Simulation summary

crystal	case	theory	remark	lg(k_rev/s⁻¹) at 300 °C, site-normalised, unit coverages	decadic logarithm of the reactive sticking coefficient at 300 °C in the absence of blocking by the layer
Si3H8* → SiH3SiH2* + SiH3* over NiSi(111) terminated by Ni and Si, acac precoverage 1.9 nm⁻²	1.54 nm² cell, acac: acetylacetonate	harmonic transition-state theory on rev-vdW-DF2	this method missed its lab check on clean surfaces' barriers; the surface itself rearranges; only an estimate, as no saddle converged	-5.2	-8.7